Computed values

Within r²SCAN, orthorhombic AgNi2GaF8 (#65) is found to have an electron band mass of 1.64 m0.
monoclinic ZrMoO5 (#15) was studied in r²SCAN, where its electron band mass equals 1.12 m0.
tetragonal BeZnSn2As4 (#82) was studied in r2SCAN+SOC, where its electron band mass equals 0.06 m0.
Within optPBE-vdW, YClBr2 (C2/m) (remark: doubtful) is found to have an electron band mass of 1.41 m0.
Within DFT-LDA, monoclinic LaY3O6 (#8) is found to have an electron band mass of 1.01 m0.
Within HSE, rhombohedral Ra2AsI (#166) (remark: doubtful) is found to have an electron band mass of 0.19 m0.
Within HSE, monoclinic MgCdZn2Se4 (#8) is found to have an electron band mass of 0.14 m0.
Within HSE12, MgZnGa4Se6Te2 (C2) is found to have an electron band mass of 0.19 m0.
Within DFT-LDA, tetragonal CsSrBi (#129) is found to have an electron band mass of 0.15 m0.
A two-dimensional (2D) nanosheet of monoclinic antimony selenide (#14) (layer number N = 1) was studied in rVV10, where its electron band mass equals 0.37 m0.
monoclinic Sr2BiSbO4BrCl (#6) was studied in r²SCAN, where its electron band mass equals 0.91 m0.
Al4P2BiAs (I-4) was studied in MS-PBEl, where its electron band mass equals 0.26 m0.
monoclinic LaHS2 (#11) was studied in GGA-PBEsol, where its electron band mass equals 1.58 m0.
Within r2SCAN+D3(BJ), ScZrTaO6 (P42nm) is found to have an electron band mass of 1.48 m0.
Within r2SCAN+D3(BJ), tetragonal BeIn2SiN4 (#121) is found to have an electron band mass of 0.22 m0.
Pt3NiO8 (R-3m) was studied in HSE, where its electron band mass equals 2.05 m0.
monoclinic SrTcO3 (#12) was studied in DFT-LDA, where its electron band mass equals 1.50 m0.
monoclinic AcLaTl2Te4 (#10) was studied in r²SCAN (remark: doubtful), where its electron band mass equals 0.71 m0.
triclinic ScAlGa2Nb4O16 (#1) was studied in r²SCAN, where its electron band mass equals 1.99 m0.
monoclinic SrTlO2Br (#11) was studied in r²SCAN, where its electron band mass equals 0.58 m0.
Within rVV10, orthorhombic Sr2CdO3 (#71) is found to have an electron band mass of 0.31 m0.
Within GGA-PBEsol, orthorhombic Sc4AlAs3Se3 (#25) is found to have an electron band mass of 1.49 m0.
Within HSE06+D3(BJ), a two-dimensional (2D) nanosheet of monoclinic CrTe2I (#12) (layer number N = 1) (remark: doubtful) is found to have an electron band mass of 0.73 m0.
Within DFT-LDA, a sheet of HfTiSnS6 (Cm) (3 layers) is found to have an electron band mass of 0.56 m0.
Within r2SCAN+rVV10, tetragonal Ti2RuNiSb2 (#122) is found to have an electron band mass of 0.98 m0.
Within GGA-PBEsol, monoclinic Mg2Cd2Zn2Se5S (#5) is found to have an electron band mass of 0.12 m0.
A sheet of ScTeI (Pmmn) (2 layers) was studied in HISS (remark: doubtful), where its electron band mass equals 0.45 m0.
Within optPBE-vdW, Cd4ZnSeTe4 (I-4m2) is found to have an electron band mass of 0.05 m0.
Within HISS, tetragonal Rb4KF5 (#87) is found to have an electron band mass of 0.50 m0.
Within LMBJ, Mg6Zn2Se5STe2 (Fmm2) is found to have an electron band mass of 0.26 m0.
Within r2SCAN+D3(BJ), Cs2PdS2 (Cmc21) is found to have an electron band mass of 1.05 m0.
A two-dimensional (2D) nanosheet of monoclinic SnGeSe2 (#14) (layer number N = 1) was studied in DFT-LDA, where its electron band mass equals 0.23 m0.